[DFT-PBEsol] Bi₂RuFeO₆ (R3, #146), -1% (0001) biaxial strain: density of electronic states g(E) within roughly 0.2 eV on either side of the Fermi level = 0.675 states/eV per atom, spin polarisation of the electronic states near the Fermi level = 24.41 %, maximum atom-resolved spin moment = 3.595 Bohr magnetons, energy difference ΔE with respect to the unstrained lattice = 1.752 meV per atom, mean biaxial stress (tension positive) = -2.205 GPa